First-principles data

## Ti3Zr3Ge2Si (space group P31m), As_Ge, substitution level 1/12
DFT-HSE06 results
substitution energy: -1.12 eV

## (110)-oriented Sn5S6 surface (space group C2/m), 11.8-Å-thick slab
PBEsol+D3(BJ) results
remark: doubtful: the cells may differ in a second way, such as a distortion that only some of them made, so their differences needn't come from the stated change
electron affinity: 4.34 eV

## Al3Cu2NiIr2 (space group Cmm2), neutral H_i, calculated in a cell of 32 atoms
r2SCAN+rVV10 results
density of states within about 0.4 eV of the Fermi level: 0.460 states/eV per atom

## Al2Pt4ScY (space group P-6m2), Ge_Al, substitution level 1/8
PET-OMat-S (machine-learned potential) results
substitution energy: 0.78 eV